{"formula": "Ga2Au2Y", "sg": "I4/mmm, #139", "xc": "r2SCAN", "N(E_F) [per eV per atom]": 0.41}
{"formula": "ordered Pt2Ga0.5Al0.5", "sg": "Cmcm, #63", "xc": "r2SCAN", "N(E_F) [per eV per atom]": 0.37}
{"formula": "Ni5TiSi", "sg": "P4/mmm, #123", "xc": "r2SCAN", "N(E_F) [per eV per atom]": 0.19}
{"formula": "SnIn3Ba4", "sg": "Pmm2, #25", "xc": "r2SCAN", "N(E_F) [per eV per atom]": 0.62}